According to r²SCAN, the 99Ru Mössbauer spectrum of LaRuRhSi2 (space group I-4m2) has a Ru isomer shift relative to Ru metal of -0.31 mm/s, a quadrupolar coupling constant at the Ru nucleus of 0.01 mm/s, an electric field gradient V_zz at Ru of 0.148 ×10²¹ V/m² and a (V_xx − V_yy)/V_zz at the Ru site of 0.00.
At the r²SCAN level, the 99Ru Mössbauer spectrum of TiRuRhZn (space group F-43m) shows a Ru isomer shift relative to Ru metal of -0.33 mm/s and a quadrupolar coupling constant at the Ru nucleus of 0.00 mm/s.
At the r²SCAN level, the 99Ru Mössbauer spectrum of Cu3Ru4O12 (space group Im-3) shows a Ru isomer shift relative to Ru metal of -0.21 mm/s and a quadrupolar coupling constant at the Ru nucleus of -0.04 mm/s.
According to r²SCAN, the 99Ru Mössbauer spectrum of VCoRuAl (space group F-43m) has a Ru isomer shift relative to Ru metal of -0.01 mm/s, a quadrupolar coupling constant at the Ru nucleus of -0.03 mm/s, an electric field gradient V_zz at Ru of -0.43 ×10²¹ V/m² and a (V_xx − V_yy)/V_zz at the Ru site of 0.00.
At the r²SCAN level, the 99Ru Mössbauer spectrum of SrCuRuO6 (space group C2) shows a Ru isomer shift relative to Ru metal of 0.53 mm/s, a quadrupolar coupling constant at the Ru nucleus of -0.25 mm/s, an electric field gradient V_zz at Ru of -3.28 ×10²¹ V/m² and a (V_xx − V_yy)/V_zz at the Ru site of 0.58.
According to r²SCAN, the 99Ru Mössbauer spectrum of Y8RuCu2 (space group C2/m) has a Ru isomer shift relative to Ru metal of 0.07 mm/s, a quadrupolar coupling constant at the Ru nucleus of 0.38 mm/s, an electric field gradient V_zz at Ru of 4.96 ×10²¹ V/m² and a (V_xx − V_yy)/V_zz at the Ru site of 0.84.
According to r²SCAN, the 99Ru Mössbauer spectrum of ScRu2Ge2 (space group I4/mmm) has a Ru isomer shift relative to Ru metal of -0.44 mm/s, a quadrupolar coupling constant at the Ru nucleus of 0.43 mm/s, an electric field gradient V_zz at Ru of 5.50 ×10²¹ V/m² and a (V_xx − V_yy)/V_zz at the Ru site of 0.00.
At the r²SCAN level, the 99Ru Mössbauer spectrum of RbRuF6 (space group R-3m) shows a Ru isomer shift relative to Ru metal of 0.08 mm/s, a quadrupolar coupling constant at the Ru nucleus of -0.05 mm/s, an electric field gradient V_zz at Ru of -0.62 ×10²¹ V/m² and a (V_xx − V_yy)/V_zz at the Ru site of 0.00.